Simulation summary

[harmonic transition-state theory on RPBE//rev-vdW-DF2] the reaction RhF6* → RhF5* + F* on Si-terminated MnP-type RhSi(011) (axes b < a < c) precovered with 7.6 I per nm², 1.58 nm² cell (remark: the layer rearranges into a higher form than its reference, and a lower one may exist; any barrier to entering the layer is left out; may be too fast, as any rise to the separated fragments isn't counted): log₁₀ of the reaction probability per gas-surface collision at 300 °C, without blocking by the layer = 0.0
[r2SCAN] Be/Zr co-doped zinc-blende AlN (25% Be and 25% Zr, as fractions of cation sites), fully relaxed Al₂₄Be₁₂Zr₁₂N₄₈ supercell, one special quasi-random structure (remark: not checked against measurements): unit-cell edge length a = 4.449 angstrom
[r2SCAN ΔSCF] amorphous Ga-Zn-O with Ga:Zn = 5:1, nearest metal to an H on metal at an O vacancy holding one H (charge +1) (remark: not checked against measurements; a learned potential made the glass; without the cell's charged background, about 0.2 eV higher per unit of positive charge; some sites include a lasting rearrangement of the glass): Ga 2p core-level shift (CLS) averaged over 24 Ga sites and referenced to the mean Ga binding energy in the defect-free film = 0.08 eV, minimum Ga 2p core-level shift (CLS) across 24 Ga sites, referenced to the mean Ga binding energy in the defect-free film = -0.62 eV, ΔBE(Ga 2p) relative to the Ga mean in the defect-free film (max of 24 Ga sites) = 0.66 eV
[r2SCAN on r2SCAN+rVV10 geometries] substrate-free film of 8 cation planes cut parallel to (100) from a halite-type AlN crystal (Fm-3m), 2×2 slab, coverage of 3 H₂O per 32 Å² on each face (remark: the same calculation in r2SCAN+rVV10 missed its lab check; it may have no barrier to the lower form; only metastable): surface energy (mean of both faces, relative to the crystal and free H2O at 0 K) = -1.26 J m-2, ΔE_ads per H₂O vs. the bare slab (exothermic if negative) = -1.895 eV
[r2SCAN+rVV10] Ca/Hf co-doped zinc-blende Al₀.₆₇Sc₀.₃₃N (8.33% Ca and 8.33% Hf, as fractions of cation sites), fully relaxed Al₂₄Sc₁₆Hf₄Ca₄N₄₈ supercell, one special quasi-random structure: Bader charge of Al (average) = 2.48 e, Bader charge of Sc (average) = 1.86 e, Bader charge of Ca (average) = 1.43 e, Bader charge of Hf (average) = 2.27 e, Bader charge of N (average) = -2.17 e
[HSE06] tetragonal (P42/nmc) HfO2 with Sr on 6.25% of the cation sites and Ta on 12.5% of the cation sites, stress-free, one quasi-random Hf26Ta4Sr2O64 cell (remark: not checked against measurements; the tetragonal cell is distorted, and is tetragonal only on average): pseudocubic lattice parameter, shortest axis = 5.095 angstrom, bpc (apc ≤ bpc ≤ cpc) = 5.121 angstrom, longest pseudocubic lattice parameter = 5.160 angstrom
[r2SCAN] rutile GeO₂ (P4₂/mnm), substitutional cobalt on the germanium site (CoGe), net spin moment: 2 μB for charge -1, 3 μB for charge -2, metastable defect configuration for charge -1 (remark: a lower electronic state was found; such values missed their lab check): luminescence band width at 0 K for capture of a hole by the defect with charge -2 = 0.59 eV
[r2SCAN+rVV10//rev-vdW-DF2] reaction TiCpCl3* → TiCl3* + (Cp)* on Si-terminated C54-TiSi2(111) precovered with 13.9 H per nm², surface cell area 1.36 nm² (remark: the same calculation in rev-vdW-DF2 missed its lab check on clean surfaces' barriers; the surface itself rearranges; may include a further rebuilding of the surface; the path may rise further; a lower path may have been missed; only an estimate, as no saddle converged): energy barrier for the surface reaction from the adsorbed initial state = 2.07 eV, transition-state level on the energy profile, with the gas-phase reactant as zero = 1.47 eV
[r2SCAN] O vacancy near the interface of orthorhombic HfO₂(100) on amorphous Al₂O₃, d = 5.1 Å from interface 2 into a-Al₂O₃, local coordination 3 × Al (remark: one site in one model; a metastable level in HSE06; a lower structure may be missing; the same calculation in HSE06 missed its lab check): ε(+2/+1) − E_VBM (orthorhombic HfO₂) = 2.45 eV
[LC-ωPBE-D3(BJ)/SMD//B3LYP-D4] aqueous cleavage of the Si-Ge bond of Si(OH)2-Ge on an edge of a ten-atom cage cut from silicon and capped with H, as on a (100) face, with Si elsewhere (a cluster model of SiGe) by OH⁻, associative pathway, 3 additional explicit waters, etchant concentration 1 mol/L (remark: this method missed its lab check; ωB97M-V's barriers for Ge and SiGe are far above those from measured etch rates): Gibbs energy of activation at 25 °C taken as the largest increase from the reactants or any preceding minimum = 66.3 kJ mol⁻¹, log10 of the per-bond transition state theory rate in s⁻¹ at 25 °C in 1 M etchant = 1.2
[HSE06 on r2SCAN geometries] GaSb (F-43m) with Se on 6.25% of the Sb sites (1.1×10²¹ cm⁻³), periodic array of neutral dopants, at the undoped r2SCAN+rVV10 lattice, no spin-orbit coupling (remark: this method missed its lab check; the sampled k-points may miss some valleys): optical band gap widening (undoped host, same electron concentration, jellium background) = 0.650 eV, optical effective mass for the same electron doping modelled by a uniform neutralising background instead of dopants = 0.201 m_e, unscreened plasma frequency of the undoped host with the same number of electrons in a jellium background = 2.75 eV
[ωB97M-V/SMD//B3LYP-D4] Si-O bond breaking by F⁻(aq) in SiO₂ modeled as a Si(OSiH₃)F₂-OSiH₃ cluster, no additional explicit waters, 1 M etchant, associative pathway (remark: this method missed its lab check; with so few waters the separated reactants lie too high, so the etchant seems too reactive): Gibbs energy change ΔG for forming the prereaction complex from the separated reactants at 25 °C = 15.4 kJ mol⁻¹, first transition-state free energy referenced to the reactants at infinite separation (silicon–fluorine bond formation, 25 °C) = 24.0 kJ mol⁻¹, Gibbs free energy of the intermediate (adduct) relative to the separated reactants at 25 °C = -91.2 kJ mol⁻¹, relative free energy of the product complex (PC) at 25 °C, with the sum of the isolated reactants set to zero = 30.4 kJ mol⁻¹
[r2SCAN on HSE06 geometries] ferroelectric orthorhombic HfO₂, carbon–silicon defect pair (CO–SiHf), charge -1, spin 1/2, on the O site with 4 Hf at a mean 2.18 Å, about C1 symmetry, nucleus: O with 4 Hf at 2.11 to 2.29 Å, 2.75 Å from the atom with the most spin (remark: this charge is never the stable one; the electron may be partly the host's own; the sign means little, as η is near 1): ¹⁷O nuclear quadrupole coupling e²Qq/h = -1.03 MHz
[LDA on rescaled PBEsol geometries] TiN (Fm3̄m), open step along [112̄] on the Ti-terminated (111) surface, (153) vicinal surface, unreconstructed, single-layer step, terrace 4.5 Å, lowest-energy edge termination in PBEsol at midway chemical potentials, lowest-coordinated atom Ti with 3 neighbours, nonstoichiometric with +1 N per period w.r.t. bulk and terraces (remark: the same calculation in r2SCAN+rVV10 missed its lab check; the unreconstructed terrace may be unstable against steps): E_step per period (μ halfway between the pure-element limits) = -864 meV, ledge energy per unit length at the centre of the chemical potential window set by the pure elements = -168.7 meV/Å, step energy per repeat unit under Ti-rich conditions (Δμ_Ti = 0 relative to elemental Ti) = 1314 meV, step energy per repeat unit under N-rich conditions (Δμ_N = 0 relative to elemental N) = -3042 meV
[HSE06 on r2SCAN+rVV10 geometries] polar o-ZrO₂ with 12.5% of the cations replaced by Y and 3.12% of the O sites left vacant as compensation, in-plane lattice fixed to the polar phase's (111) plane at 0% biaxial strain, most stable orientation of this phase, one Zr₂₈Y₄O₆₂ special quasirandom structure (remark: not checked against measurements; a more distorted form of the stress-free polar phase is lower): relative energy with respect to the ferroelectric Pca2_1 film = 0.0 meV per formula unit
[r2SCAN+rVV10] perovskite SrZrO₃ supercell of 8 formula units with 2 Zr replaced by Y and 1 O removed, unstressed, most stable arrangement identified, Pm space group (remark: not checked against measurements): effective coordination number of Zr = 6, maximum Zr displacement from the ideal position = 0.04 angstrom, ⟨Y–X⟩ bond length = 2.167 angstrom, shortest Y bond length = 2.062 angstrom, effective coordination number of Y = 4.9, maximum Y displacement from the ideal position = 0.12 angstrom
[binary-encounter-Bethe (BEB) theory on G0W0 levels//ωB97X-D3(BJ)] gaseous HfOI2, name: diiodooxohafnium (remark: not checked against measurements): total electron-impact ionization cross section at 100 eV = 15.3 Å², total electron-impact ionization cross section at 200 eV = 11.6 Å², total electron-impact ionization cross section at 500 eV = 6.58 Å², total electron-impact ionization cross section at 1000 eV = 3.93 Å²
[rev-vdW-DF2] Si₃H₈(ads) → SiH₃SiH₂SiH₂(ads) + H(ads) over Cl-precovered (7.2 per nm²) Ru/Si-terminated RuSi(110) of the CsCl type, surface cell area 0.97 nm² (remark: this method missed its lab check on clean surfaces' barriers; the surface itself rearranges; the layer rearranges into a higher form than its reference, and a lower one may exist; it may split as it lands; the barrier may be too high, as the path starts above the reactants' lowest state; the saddle has no imaginary mode on a rigid slab; the saddle is mainly another motion than the bond's breaking): energy barrier for the surface reaction from the adsorbed initial state = 1.07 eV
[HISS] ZB GaAs, silicon–vacancy defect pair (SiAs–VGa), N↑ − N↓ equivalent to 0 μB at q = 0 and 1 μB at q = -1 (remark: it has rearranged away from the named sites; the same atoms are lower as another defect; one charge is never the lowest (negative U); one vibration describes it poorly; from an extrapolated curve; such barriers missed their lab check, and real ones can be far lower): non-radiative electron-capture barrier by Marcus theory, starting from charge state 0 = 0.01 eV, classical thermal barrier for hole capture from the 1D configuration-coordinate model, starting charge state -1 = 0.32 eV, hole capture barrier from Marcus theory (initial charge state -1) = 0.03 eV
[harmonic transition-state theory on RPBE//rev-vdW-DF2] the reaction Ni(CH2CHCH2)(Cp)* → Ni(CH2CCH2)(Cp)* + H* on Ni-terminated δ-Ni2Si(100) (axes b < a < c) precovered with 1.9 CH2CHCH2 per nm², 1.05 nm² cell (remark: the layer rearranges into a higher form than its reference, and a lower one may exist; an adsorbate's ring lies on the surface, and has nearly left its metal; close to its periodic image, so may depend on the cell's size; DFT didn't follow the whole path; may be too fast, as any rise to the separated fragments isn't counted; the reactant is unbound in this method, so this means little): log10(kf/s⁻¹) at 200 °C = 0.1, log10(kf/s⁻¹) at 300 °C = 2.4, log10(kf/s⁻¹) at 400 °C = 4.0
[r2SCAN] amorphous In-Zn-O with In:Zn = 1:5, In atom (with a share of the trapped electrons; neighbours O at 2.06, 2.15 and 2.33 Å; nearest metal Zn at 2.61 Å; 5.18 Å from the defect) at interstitial H (charge -1; as a hydroxyl; nearest metals Zn at 2.3 Å, Zn at 2.3 Å, Zn at 2.5 Å, Zn at 2.5 Å and In at 2.6 Å) (remark: not checked against measurements; a learned potential made the glass; it may ionize in a larger cell; metals trap two of the electrons, and in HSE06 such forms are almost never as stable as charge +1; without the cell's charged background, about 0.2 eV higher per unit of positive charge; with the core hole its sign may differ): In 1s binding energy shift in the initial-state approximation, relative to the In mean in the pristine film = 0.07 eV, ΔEB(In 1s, initial state) with respect to the same site in the defect-free cell = 0.08 eV
[r2SCAN] Pd₂Si (P6̄2m), gold diffusion via vacancies, Pd sublattice, paired with V_Pd, rich limits at the elemental references or the onset of spontaneous vacancy formation, other compounds not considered (remark: this method missed its lab check; diffusion in real samples may be far faster): activation energy of diffusion with equilibrium vacancies, Pd-rich = 2.57 eV, activation energy of diffusion with equilibrium vacancies, Si-rich = 1.53 eV
[LAK on r2SCAN geometries] amorphous Ga2O3, Ga atom (bonded to 4 O; 3.46 Å from the defect) at an O vacancy holding one H (charge -1; as H on metal; the missing O was bonded to 3 Ga; nearest metals Ga at 1.5 Å, Ga at 1.7 Å, Ga at 2.0 Å, Ga at 3.1 Å and Ga at 3.3 Å) (remark: such values missed their lab check; a learned potential made the glass; metals trap two of the electrons; the sign means little, as η is near 1): ⁷¹Ga quadrupolar coupling constant C_Q = -18.0 MHz
[HSE06] O vacancy in the interfacial region between HfO₂ and the Ga-terminated GaAs(001) substrate, 3.5 Å into the amorphous HfO2 from interface 2, the lower cation-terminated (001) face of GaAs against HfO2, at a site bonded to 2 Hf (remark: one site in one model; one charge is only metastable; this method missed its lab check): E(+1/0) − EV, with EV of GaAs = 2.03 eV, thermodynamic transition level (+1/0), energy below the conduction band edge of GaAs = -0.78 eV, E(+1/0) − EV, with EV of amorphous HfO₂ = 4.20 eV, Ec − E(+1/0), amorphous HfO₂ = 1.35 eV
[DD-PBE0 on HSE06 geometries] diamond-cubic Ge (Fd-3m), Sb on Ge's site next to a vacancy of Ge, at the measured lattice, charge 0, spin 1/2, about Cs symmetry, nucleus: Ge with 4 Ge at 2.45 to 2.47 Å, 4.09 Å from the atom with the most spin: local spin population from Voronoi analysis = 0.035 electrons
[r2SCAN] interstitial Ag in a bond-switching model of normal-density amorphous SiO₂, midgap Fermi level (remark: not checked against measurements; the glass is a bond-switching model): stable charge state q = 1 e
[r2SCAN+rVV10//rev-vdW-DF2] reaction Si3H8* + F* → SiH3SiH2SiH2* + HF* on Si-terminated IrSi(011) (axes b < a < c) precovered with 5.1 F per nm², surface cell area 1.57 nm² (remark: the same calculation in rev-vdW-DF2 missed its lab check on clean surfaces' barriers; an adsorbed state may be short-lived; it may split as it lands; the surface itself rearranges; the layer rearranges into a higher form than its reference, and a lower one may exist; the barrier may be too high, as the path starts above the reactants' lowest state; only an estimate, as no saddle converged; further bonds break past the saddle): ETS − EIS, with the reactants adsorbed separately as the initial state = 0.59 eV
[RPBE//rev-vdW-DF2] reaction TiCpCl3* → TiCpCl2* + Cl* on Si/Ti-terminated Ti5Si3(0001) (remark: the program warned about an electronic state; the path may rise further; it probably has a faster way to split; only an estimate, as no saddle converged): energy barrier for the surface reaction from the adsorbed initial state = 0.00 eV, transition-state level on the energy profile, with the gas-phase reactant as zero = -1.04 eV
[HSE06] 4H-SiC, chlorine–phosphorus defect pair (ClC–PC), ground-state structure at each charge state q (remark: not checked against measurements): P_min (q = 0), lowest principal value of the elastic dipole tensor Pij (P > 0 for expansion) = 34.3 eV, intermediate eigenvalue of the elastic dipole tensor in charge state 0 (positive for lattice expansion) = 34.9 eV, maximum eigenvalue of the elastic dipole tensor Pij for q = 0 (positive = expansive) = 43.4 eV
[r2SCAN on r2SCAN+rVV10 geometries] bare hexagonal La2O3(0001), Mo atom (bonded to 6 C) of intact adsorbed Mo(CO)6, coverage 0.83 per nm² (remark: a bond of the surface opens): initial-state Bader charge of Mo (no core hole) = 1.38 e
[HSE06] near-interface Si vacancy, HfO₂/SiO₂ on (110) Si, in Si, 2.8 Å from interface 1 (upper Si(110) face in contact with SiO₂), site coordinated by 4 Si (remark: one site in one model; one charge is only metastable; this method missed its lab check; includes rebonding): vertical charge transition level above the Si VBM (charge -2 → -1) = 0.75 eV, relaxation energy after the vertical transition from charge -2 to -1 = 0.42 eV, ΔQ between the relaxed geometries of charge states -1 and -2 = 17.8 amu^½ Å
[r2SCAN] GaSb (F-43m) with S on 3.12% of the Sb sites (5.5×10²⁰ cm⁻³), periodic array of neutral dopants, at the undoped r2SCAN+rVV10 lattice (remark: rough, as the carriers share unlike valleys): average relative lattice constant change expected on relaxing the supercell = -0.136 %, (Δa/a)/N_dopant = -2.47 Å^3